We ran PBEsol on Al2GeP4Sn (Amm2, no. 38) (Amm2-type order, 100% pairs of dissimilar atoms) and found that its enthalpy of formation is -0.2 eV atom⁻¹.

When CuN2O8Sr2 (C2/m, no. 12) is calculated with PBEsol, the enthalpy of formation is -1.2 eV atom⁻¹.